In3Bi3Se3S5 (P1) by PBEsol -> electronic density of states near the Fermi level (within about 0.4 eV) 0.245 states/eV per atom, In₃Bi₃Se₈–In₃Bi₃S₈ mixing energy (R-3m endmembers as reference) 3.848 meV atom⁻¹
Sc₃CoAl₃Sn₂ (#157), Ga_Al center, sublattice concentration 1/9 by HSE06 -> electronic density of states near the Fermi level (within about 0.4 eV) 0.297 states/eV per atom
Al₆AsN₅ (#157) by r²SCAN -> D_calc 3.573 g cm⁻³, mean nearest-neighbour distance 1.936 Å, lattice parameter a 5.634 Å, c-axis length 5.188 Å, average distance from N to its 4 nearest neighbors 1.921 Å, average distance from As to its 4 nearest neighbors 2.360 Å
MoPd2 (Cmcm), (100) surface, 12.3 Å film by EAM (force field) -> E_surf 1.50 J m⁻²
NiAs-type baria, Lu_Ba center, sublattice concentration 1/18 by HSE06 -> largest single-site spin moment (m_max) 0.025 μ_B
La3Au3Zn8 (P-1), neutral Zn-on-La antisite (17-fold site), 28-atom cell by r2SCAN+SOC -> electronic density of states near the Fermi level (within about 0.4 eV) 0.449 states/eV per atom
elemental silicon-III, C_Si center, sublattice concentration 1/64 by r²SCAN -> lattice parameter a 6.604 Å, doped-site bond distance d_avg, averaged over the 4 nearest neighbours 2.008 Å, relative change in volume per atom -1.893 %
MgYPd₄Sn₂ (#166) by PBEsol -> lowest zone-center optical phonon frequency (negative if imaginary) 59.23 cm^-1
Sr₂Pt₃AgAl₄ (#115), La_Sr center, sublattice concentration 1/8 by r2SCAN+SOC (remark: doubtful: it includes the strain energy of another functional's geometry) -> substitution energy -0.64 eV
sodium yttrium diphosphate (#4), Ca_Na center, sublattice concentration 1/4 by MACE-MPA-0 (machine-learned potential) -> substitution energy -2.30 eV
CaYS₂(11-20) slab (#194), film thickness 9.7 Å by HSE06 -> electronic density of states near the Fermi level (within about 0.2 eV) 0.521 states/eV per atom
Ni₅Sn(100) slab (#65), film thickness 5.5 Å by HSE06 -> electronic density of states near the Fermi level (within about 0.2 eV) 0.187 states/eV per atom, spin polarization ratio near the Fermi energy 33.05 %, largest single-site spin moment (m_max) 0.896 μ_B